Calculations on polar orthorhombic (Pca21) ZrO2 with La on 6.25% of the cation sites and Ta on 6.25% of the cation sites (clamped to the polar phase's (001) plane at -2% biaxial strain, in its own lowest orientation, one quasi-random Zr28La2Ta2O64 cell) with r2SCAN+rVV10 yield an average Bader charge of La of 2.15 e, an average Bader charge of Zr of 2.69 e, an average Bader charge of Ta of 3.03 e and an average Bader charge of O of -1.34 e.